Computed values

formula; space group; case; lab value; theory; result
CaSn(BO3)2; R-3; -; density 4.2 g/cm³ (nordenskiöldine); r²SCAN; "density 4.17 g/cm³; energy above competing phases -20 meV/atom; cohesive energy 6.08 eV/atom"
Nb2TcOs; Fm-3m; -; -; r²SCAN; "density 12.31 g/cm³; energy above competing phases 4 meV/atom; cohesive energy 7.15 eV/atom; states at Fermi level 0.71 per eV per atom"
CaPrCrO4; Cmc21; -; -; r2SCAN+rVV10; "density 5.66 g/cm³; energy above competing phases 43 meV/atom"
ZnBeS2; R3m; -; -; r²SCAN; "density 3.38 g/cm³; energy above competing phases 50 meV/atom; cohesive energy 3.83 eV/atom"
Ag2CuFeO4; P2/m; -; -; r2SCAN+U; "density 6.85 g/cm³; energy above competing phases 20 meV/atom"
LaNb2O6; P-1; -; -; r²SCAN; "density 5.41 g/cm³; energy above competing phases 49 meV/atom; cohesive energy 6.92 eV/atom"
6H-RbMgF3; -; -; -; r²SCAN; "density 4.00 g/cm³; energy above competing phases -13 meV/atom; cohesive energy 4.55 eV/atom"
Sc2IrGa8; P4/mmm; -; -; r²SCAN; "density 7.47 g/cm³; energy above competing phases 1 meV/atom; cohesive energy 3.97 eV/atom; states at Fermi level 0.33 per eV per atom"
Ba6MgHf(BO3)6; R-3; -; -; r²SCAN; "density 5.22 g/cm³; energy above competing phases 19 meV/atom; cohesive energy 6.46 eV/atom"
Ca2GeO4; Pnma; -; density 3.53 g/cm³ (γ, olivine type); r²SCAN; "density 3.56 g/cm³; energy above competing phases -34 meV/atom; cohesive energy 5.58 eV/atom"
TcGaSi; P4/nmm; -; -; r²SCAN; "density 8.03 g/cm³; energy above competing phases -73 meV/atom; cohesive energy 5.09 eV/atom"
Mn2Al; I4/mmm; no spin; -; r2SCAN+rVV10; "density 6.75 g/cm³; cohesive energy 3.56 eV/atom; states at Fermi level 0.935 per eV per atom"